Computed values

formula & case & method & remark & result \\
\hline
aqueous TaO(OH)$_{2}$-OTaO(OH)$_{2}$ + HF$_{2}$⁻ reaction (Ta–O cleavage, Ta$_{2}$O$_{5}$ cluster model) & 1 M etchant, 4 more waters treated explicitly, bond from the metal to the incoming group forms first & ωB97M-V/C-PCM//B3LYP-D4 & this method missed its lab check; no saddle was found, so a constrained structure stands in for it; includes the metal's uptake of water; the metal may hold too few waters; forms with a further bridge, which can be much lower, were left out & Gibbs energy change from the separated reactants to transition state 2 (formation of the Ta–F bond accompanied by hydrogen transfer) at 25 °C -165.4 kJ/mol \\
amorphous In-Ga oxide (In:Ga = 3:1) & O atom (bonded to 3 In and 1 Ga; 3.79 Å from the defect) at interstitial H (charge -1; as H on metal; nearest metals Ga at 1.6 Å, In at 2.3 Å, In at 3.0 Å, Ga at 3.4 Å and In at 3.5 Å) & DFT-r2SCAN & such values missed their lab check; a learned potential made the glass; usually not the lowest form at this charge; includes a lasting rearrangement of the glass & ¹⁷O NMR quadrupolar coupling parameter C_Q -3.18 MHz; quadrupole asymmetry parameter η 0.86 \\
pristine α-Al$_{2}$O$_{3}$(0001) & surface Al atom (bonded to 6 O; 0.7 Å below the adsorbate-free surface's top heavy atom) beside reacted SF4 (split into F3S (on O) and F (on Al)), adsorbed at a surface density of 0.73 × 10¹⁴ per cm² & PBEsol ΔSCF on r²SCAN+rVV10 geometries & its lab check passed, but had no case like this; other products may be lower & binding energy offset of the aluminum 2p3/2 photoemission peak from the substrate's own peak -0.14 eV \\
6-coordinate surface site on α-AlF$_{3}$(01$\bar{1}$2) & reaction Al(acac)* + F* + Hacac(g) → Al(acac)2* + HF(g) at a top Al atom (originally bonded to 6 F), 1.92 nm² surface cell & ωB97M-V//r²SCAN+rVV10 & not checked against measurements; a state may be metastable & reaction energy of ligand uptake -0.26 eV \\